DFT results

α-cristobalite SiO₂(101) surface with 4.9 single silanol groups per nm², band of the Si-O stretch of OH bonded to Hf and Si (one mode per cell) at the reacting site after the step O-HfBr3* + H → O-HfBr2* + HBr (earlier: HfBr4 binds at O-H and loses Br as HBr), in-plane cell area of 1.6 nm² / r²SCAN+rVV10 (remark: not checked against measurements; the product may have lower forms; less sure, as it couples to atoms that were held) / IR intensity per cell from the dynamic dipole normal to the surface 42 km/mol
the reaction Rh(cod)* → Rh* + cod* on Rh(100), cod: 1,5-cyclooctadiene / RPBE//rev-vdW-DF2 (remark: this method puts whole depositions too far uphill) / energy change of the surface reaction, each species adsorbed on its own 1.06 eV
Nb4N3 (I4/mmm), Cl trapped at a vacancy of N, the lowest of the inequivalent N sites, Cl next to 6 Nb and 8 N, including the vacancy's formation, Cl taken from Cl2 gas, removed N referred to the pure element / r2SCAN (remark: not checked against measurements) / solution energy without ZPE correction 4.13 eV / zero-point-corrected energy of solution ΔE_sol 4.17 eV
polar Pca2₁ ZrO₂ containing Be on 3.12% of cation sites together with compensating O-site vacancies on 1.56% of O sites, (001) film with ε_xx = ε_yy = -2% in the film plane, one Zr₃₁BeO₆₃ SQS supercell, homogeneous reversal, former spacer layers carrying the polarization afterwards and former polar layers acting as spacers / LDA (remark: the same calculation in r2SCAN+rVV10 missed its lab check; real films switch at far lower fields) / intrinsic coercive field from the maximum slope of the switching path, forward 8.3 MV/cm / intrinsic coercive field for backward switching, from the steepest slope of the energy path 9.8 MV/cm
YAl₃N₄ (Cm, No. 8), Au substitutional on Al (Au_Al), alloy with ordered site occupancy, 2a crystallographic site with 4 adjacent nitrogen atoms, 1.96 Å away on average / r2SCAN (remark: this charge state isn't settled) / nearest-neighbor Au-N distance (charge state 0) 2.23 Å / displacement of Au from the lattice site in charge state 0 0.25 Å
HfZrO₄ (Pc, No. 7), H–Ta defect pair (Hᵢ–Ta_Hf), polar orthorhombic phase, Hf and Zr in alternate (001) planes, charge -1, spin 1/2, about C1 symmetry, nucleus: Zr with 7 O at 2.03 to 2.27 Å, 3.42 Å from the atom with the most spin / PBEsol on HSE06 geometries (remark: hardly checked against measurements for such a metal; the isotropic part is numerically unsure by about 3 MHz; the isotropic part lacks core polarization) / isotropic ⁹¹Zr HFCC -7.54 MHz
SiC (F-43m), in uniaxial strain normal to (110), lateral lattice held / RPBE / true tensile stress at 1.2% strain 5.61 GPa / true tensile stress at 3% strain 13.3 GPa / true tensile stress at 6% strain 24.2 GPa / true tensile stress at 9% strain 33.0 GPa / true tensile stress at 12% strain 39.8 GPa / true tensile stress at 15% strain 44.8 GPa
anion-substituted WZ Al₀.₇₅Sc₀.₂₅N ([As] = 4.17% of anions), unstressed, one Al₃₆Sc₁₂N₄₆As₂ SQS, uniform polarity inversion across the flat-layer hexagonal state / r²SCAN+rVV10 (remark: this method missed its lab check; real films switch at far lower fields) / intrinsic coercive field from the maximum slope of the switching path, forward 23.4 MV/cm / intrinsic coercive field for backward switching, from the steepest slope of the energy path 20.7 MV/cm